Calculated properties

Compound; Symmetry; Method; Result
Zr4ZnSb; P4/mcc; r²SCAN; "mean Bader basin volume (Zr) 20.0 Å³; mean Bader basin volume (Zn) 21.6 Å³; mean Bader basin volume (Sb) 27.1 Å³"
K2CaP4O12; I-4; r²SCAN; "mean Bader basin volume (K) 18.8 Å³; mean Bader basin volume (Ca) 12.1 Å³; mean Bader basin volume (P) 2.9 Å³; mean Bader basin volume (O) 16.1 Å³"
PdCu3Ga3; P63/m; r²SCAN; "mean Bader basin volume (Pd) 17.5 Å³; mean Bader basin volume (Cu) 12.0 Å³; mean Bader basin volume (Ga) 13.6 Å³"
C5H11F4N2P; P-1; r²SCAN+rVV10; "mean Bader basin volume (C) 8.1 Å³; mean Bader basin volume (H) 6.0 Å³; mean Bader basin volume (P) 3.0 Å³; mean Bader basin volume (N) 10.6 Å³; mean Bader basin volume (F) 14.2 Å³"
BaIrAl9; P63/mmc; r²SCAN; "mean Bader basin volume (Ba) 25.9 Å³; mean Bader basin volume (Ir) 40.7 Å³; mean Bader basin volume (Al) 15.8 Å³"
Sr2ScSbO6; I4/m; r²SCAN; "mean Bader basin volume (Sr) 16.2 Å³; mean Bader basin volume (Sc) 8.1 Å³; mean Bader basin volume (Sb) 8.5 Å³; mean Bader basin volume (O) 13.5 Å³"
LaAtBr2; P21/m; r²SCAN+rVV10; "mean Bader basin volume (La) 21.6 Å³; mean Bader basin volume (At) 49.2 Å³; mean Bader basin volume (Br) 32.5 Å³"
C3H4EuN4O3; P21/c; r²SCAN+rVV10; "mean Bader basin volume (Eu) 18.2 Å³; mean Bader basin volume (C) 5.6 Å³; mean Bader basin volume (O) 16.5 Å³; mean Bader basin volume (N) 17.8 Å³; mean Bader basin volume (H) 3.0 Å³"
CrRhPt; C2/m; r²SCAN; "mean Bader basin volume (Cr) 9.6 Å³; mean Bader basin volume (Rh) 15.2 Å³; mean Bader basin volume (Pt) 17.1 Å³"
HfV(PO4)3; R3c; r²SCAN; "mean Bader basin volume (Hf) 9.8 Å³; mean Bader basin volume (V) 6.3 Å³; mean Bader basin volume (P) 2.8 Å³; mean Bader basin volume (O) 16.2 Å³"
Na2LiHgF6; P1; r²SCAN; "mean Bader basin volume (Na) 8.4 Å³; mean Bader basin volume (Li) 3.1 Å³; mean Bader basin volume (Hg) 16.1 Å³; mean Bader basin volume (F) 15.7 Å³"
Bi2SnTe4; R-3m; r²SCAN+rVV10; "mean Bader basin volume (Bi) 27.6 Å³; mean Bader basin volume (Sn) 25.3 Å³; mean Bader basin volume (Te) 39.5 Å³"